Calculated properties

Ga5Al3As6Sb2 (Pm), neutral Ga vacancy (site 2 of 5), 32-atom cell / GGA-PBEsol / mean outward shift of the defect site's first shell of neighbours: -0.305 Å / largest shift of a host atom: 0.661 Å
trigonal Zn₄S₂SeTe (No. 156), neutral Zn vacancy (next to 3 S and 1 Se), simulation box of 32 atoms / GGA-PBEsol / mean outward shift of the defect site's first shell of neighbours: -0.076 Å / largest shift of a host atom: 0.237 Å
cubic TiPdNiSn (No. 216), neutral Ni antisite on the Pd site, simulation box of 32 atoms / r²SCAN / mean outward shift of the defect site's first shell of neighbours: -0.074 Å / largest shift of a host atom: 0.076 Å
Ti2MnIr2NiAl2 (P-4m2), neutral Ir vacancy (site 1 of 2), 32-atom cell / GGA-PBEsol / mean outward shift of the defect site's first shell of neighbours: -0.111 Å / largest shift of a host atom: 0.164 Å